Compound & Symmetry & System & Method & Remark & Result & observed \\
\hline
tetragonal zirconium dioxide & - & +3% axial strain along [001] at fixed cross-section & DFT-PBEsol & - & mean nearest-neighbor separation 2.067 Å; shortest bond length from O to its first coordination sphere 2.067 Å; longest O–X distance (X = first-shell neighbor) 2.067 Å & - \\
Al5 As3 P2 & No. 160 & - & DFT (LDA) & - & average volume per atom 21.4 Å3/atom & - \\
Al1 As3 Ga2 & No. 156 & (0001) in-plane biaxial strain of +3% & PBE0 & - & theoretical band gap 1.50 eV & - \\
GaAl2Sb3 & P3m1 & - & PET-OMat-S+D3(BJ) (machine-learned potential) & - & average volume per atom 29.0 Å3/atom & - \\
Hf1 O6 Pb2 Ti1 & No. 123 & - & MACE-MPA-0 (machine-learned potential) & - & average volume per atom 13.5 Å3/atom & - \\
pyrite-type SnO2 & Pa-3 & - & HSE06@PBE & - & theoretical lowest direct band-gap energy E$_{dir}$ 2.495 eV & SnO2 (P42/mnm): band gap 3.47 eV (298 K) \\
silver (Ag) & No. 225 & - & SCC-DFTB (tight binding) & - & D(E) averaged from about 0.2 eV below to about 0.2 eV above E$_F$ 0.338 states/eV per atom; Fermi-surface average of v$_F$ 11.65 10⁵ m/s; total energy with respect to the P63/mmc structure 2.65 meV atom⁻¹ & - \\
WVN2 & P63/mmc & +1.2% uniaxial strain along [11-20] & LAK & - & theoretical band gap 0.00 eV & - \\
Pb2ZrHfO6 & P4mm & - & revPBE & doubtful: it includes the strain energy of another functional's geometry & total energy with respect to the Cm structure 13.07 meV atom⁻¹ & - \\
C2 N2 Ti3 V1 & No. 8 & ε$_{biax}$ = -3.6% in the (001) plane, all other strains zero & PW91 & - & D(E) averaged from about 0.2 eV below to about 0.2 eV above E$_F$ 0.404 states/eV per atom; strain energy E$_s$ 58.64 meV atom⁻¹; average in-plane stress (tensile positive) -29.60 GPa & - \\
O9 Tl1 W3 & No. 183 & (10$\bar{1}$0) in-plane biaxial strain of -2.4% & DFT-PBE & doubtful & strain energy E$_s$ 25.69 meV atom⁻¹ & - \\
Mo1 O6 W1 & No. 4 & - & SCAN & doubtful & average electron effective mass 0.51 mₑ & - \\